## GaN(10-10), with one NH2 on each top Ga and one H on each top N, after adsorbing 6.1 HF per nm², 0.99 nm² cell
r²SCAN+rVV10 results
shift of the vacuum level from the unmodified surface (against the potential deep in the slab): 0.26 eV